First-principles data

[CCSD(T)//ωB97X-D3(BJ)] TaFCl2 + F channel of gas-phase TaF2Cl2 dissociation (remark: not checked against measurements; a ground state's spin is unsure): 0 K bond dissociation energy = 5.78 eV
[ωB97X-D3(BJ)] transition state of the gas-phase ligand exchange Rh(CH2CHCHCH2)Cp + Al(CH3)3 → Rh(CH2CHCHCH2)(CH3) + Al(CH3)2Cp, spin multiplicity 1, reaction step 1/2: Al-C bond distance (bond that forms during the reaction) = 2.38 Å, MBO of the Al–C bond that forms in the reaction = 0.41
[r²SCAN] InGaZnO4 (amorphous, low density, 5.53 g/cm³), Ga atom (bonded to 4 O; 3.52 Å from the defect) at an O vacancy holding one H (charge -1; as H on metal; the missing O was bonded to 1 In, 1 Ga and 1 Zn; nearest metals Ga at 1.8 Å, Zn at 1.9 Å, In at 2.6 Å, Ga at 2.8 Å and Ga at 3.4 Å) (remark: not checked against measurements; a learned potential made the glass; metals trap two of the electrons, and in HSE06 such forms are almost never as stable as charge +1; without the cell's charged background, about 0.2 eV higher per unit of positive charge; with the core hole its sign may differ): initial-state Ga 1s binding energy relative to the average for gallium in the defect-free film = 0.40 eV, defect-induced initial-state shift in the Ga 1s binding energy of the same atom = 0.06 eV
[r²SCAN] a-In–Ga–Zn–O with cation ratio In:Ga:Zn = 3:1:2, O atom (bonded to 1 Ga and 3 Zn; 3.95 Å from the defect) at interstitial H (charge -1; as a hydroxyl; nearest metals Zn at 2.3 Å, Zn at 2.5 Å, In at 2.6 Å, In at 2.6 Å and In at 2.9 Å) (remark: such values missed their lab check; a learned potential made the glass; it may ionize in a larger cell; metals trap two of the electrons, and in HSE06 such forms are almost never as stable as charge +1): nuclear quadrupole coupling constant C_Q of ¹⁷O = 1.02 MHz, EFG asymmetry parameter η = 0.76
[scalar-relativistic Hartree-Fock] Be + Si system (two neutral atoms in free space), ΔE = E_pair − ΣE_atom, lowest electronic state identified (remark: not checked against measurements): energy relative to the separated atoms at R = 0.05 Å = 11515.6 eV, energy relative to the separated atoms at R = 0.07 Å = 7367.4 eV, energy relative to the separated atoms at R = 0.1 Å = 4398.4 eV, energy relative to the separated atoms at R = 0.125 Å = 3094.4 eV, energy relative to the separated atoms at R = 0.15 Å = 2283.4 eV, energy relative to the separated atoms at R = 0.2 Å = 1384.1 eV
[rev-vdW-DF2] reaction Ti(CH3NCH2)(N(CH3)2)3* → Ti(N(CH3)2)3* + CH3NCH2* on Al-terminated γ-TiAl(110) (remark: a lower path, on which other bonds change too, may exist): stretched Ti-N bond length in the TS geometry (bond breaking) = 3.63 Å, ν‡ (magnitude of the imaginary frequency, fixed slab) = 57 cm^-1, net Bader charge of the adsorbate at the transition state = -2.04 e, ZPE(TS) − ZPE(reactant state) = -0.04 eV
[DLPNO-CCSD(T)/CBS//B3LYP-D4 plus ωB97M-V/SMD solvation] Si(CH3)2(OH)–CH3 + F⁻(aq) (Si–C cleavage, low-k OSG cluster model), 3 extra explicit H2O, [etchant] = 1 M, direct route, no adduct (remark: this method missed its lab check): complexation free energy at 25 °C (reactant complex minus separated reactants) = 28.5 kJ mol⁻¹, Gibbs energy of the transition state relative to the separated reactants (Si-F forms, Si-C breaks and H transfer, 25 °C) = 173.9 kJ/mol, relative free energy of the product complex (PC) at 25 °C, with the sum of the isolated reactants set to zero = -62.9 kJ mol⁻¹
[LAK on r2SCAN geometries] 3C-SiC (F-43m) with B on 0.926% of the Si sites (4.5×10²⁰ cm⁻³), periodic array of neutral dopants, at the undoped r2SCAN lattice, no spin-orbit coupling (remark: not checked against measurements): valence band maximum minus Fermi energy for the pristine crystal with an equal number of holes in the rigid-band picture = 0.068 eV, electronic density of states at E_F from the undoped band structure, held rigid with the same number of valence band holes = 9.3e+21 per eV per cm³
[B2GP-PLYP-D3(BJ)//ωB97X-D3(BJ)] gas-phase ion-pair formation e⁻ + Te(NMe2) → Te⁻ + NMe2⁺ + e⁻ (remark: not checked against measurements; a ground state's spin is unsure; the ion is taken intact, though it has a lower isomer): thermodynamic energy threshold E_thr at 0 K = 8.88 eV
[HSE06] PbTa3S6 (P63/mcm), r2SCAN structure: specific Sharvin conductance, (0001) plane = 0.0532 ×10¹⁵ S/m², specific Sharvin conductance, (10-10) plane = 0.241 ×10¹⁵ S/m², specific Sharvin conductance, (11-20) plane = 0.243 ×10¹⁵ S/m², specific Sharvin conductance, (10-11) plane = 0.229 ×10¹⁵ S/m²
[BEEF-vdW on rescaled rev-vdW-DF2 geometries] B in place of one Si atom 2.7 Å below the Si-terminated hexagonal MoSi2(10-11) surface (remark: the same calculation in rev-vdW-DF2 missed its lab check on pure metals): energy change on replacing one silicon atom with boron drawn from gaseous BH3 less 3/2 H2, the removed atom going to solid silicon = 0.56 eV, segregation energy E_seg with respect to the same type of site at a depth of 4.5 Å (negative if this site is favoured) = 0.00 eV
[LAK on r2SCAN geometries] a-In–Ga–Zn–O with cation ratio In:Ga:Zn = 2:3:1, O atom (bonded to 2 In, 1 Ga and 1 Zn; 3.42 Å from the defect) at an O vacancy (charge +2; the missing O was bonded to 1 In and 2 Ga; nearest metals Ga at 2.2 Å, In at 2.3 Å, Ga at 2.4 Å, Ga at 3.4 Å and Zn at 3.5 Å) (remark: such values missed their lab check; a learned potential made the glass): nuclear quadrupole coupling constant C_Q of ¹⁷O = -2.85 MHz